Computed values

When erbium-doped wurtzite GaN (50% of cation sites) (unstressed, disorder represented by a single Ga24Er24N48 quasirandom cell) is calculated with r2SCAN+rVV10, the V per cation is 28.09 Å3, the ratio of lattice constants c/a is 1.484 and the mean u parameter is 0.4041.